Computed values

## Ga–O scission reaction between H3PO4 and a water-solvated gallium silicate cluster (Ga(OH)2(H2O)-OSi(OH)3), with 3 extra explicit water molecules and 1 M etchant, route where the new group first attaches to the metal
ωB97M-V/SMD//B3LYP-D4 results
remark: this method missed its lab check; in ωB97M-V/SMD it lies below a neighboring minimum, so is no barrier from that side; includes the metal's uptake of water; the metal may hold too few waters; forms with a further bridge, which can be much lower, were left out
Gibbs energy of the first transition state relative to the separated reactants (Ga-O forms and H transfer, 25 °C): -0.7 kJ/mol
Gibbs energy of the third transition state relative to the separated reactants (H transfer, 25 °C): -32.8 kJ/mol